r2SCAN run on Pd3Si (Pnma, #62), temperature: 300, doping: 20 finished: theoretical bandgap including spin-orbit coupling (negative if the bands overlap) = -0.74 eV